| formula | system | method | remark | result |
|---|---|---|---|---|
| hydrogenated amorphous silicon, with 10% H (modelled as H12Si108) | reaction Si-H + CH3OH → Si-OCH3 + H2 of one molecule with one Si-H bond, at one 1.5 Å bond picked for a low transition state, with the attacked Si bonded to H at 1.50, Si at 2.35, Si at 2.45 and Si at 2.49 Å, and the leaving H to 1 Si, with the molecule beside it, before it reacts | r2SCAN+rVV10 | a learned potential made the glass | Si–H distance (attacked atom to leaving atom) 1.50 Å; distance between the attacked Si and the O of the molecule 3.15 Å; distance between the attacking molecule's oxygen and the transferring hydrogen 0.97 Å; H(leaving)–H(transferred) distance 3.44 Å |
| hydrogenated silicon-rich silicon nitride (SRN, a-SiN:H, H atomic fraction 13%) represented by Si52N56H16 | reaction Si-H + HCl → Si-Cl + H2 of one molecule with one Si-H bond, at one 1.48 Å bond picked as typical, with the attacked Si bonded to 1 H, 2 N and 1 Si, and the leaving H to 1 Si, with the molecule beside it, before it reacts | r2SCAN+rVV10 | the glass is a bond-switching model | Si–H distance (attacked atom to leaving atom) 1.51 Å; distance between the attacked Si and the Cl of the molecule 3.53 Å; distance between the attacking molecule's chlorine and the transferring hydrogen 1.32 Å; H(leaving)–H(transferred) distance 1.51 Å |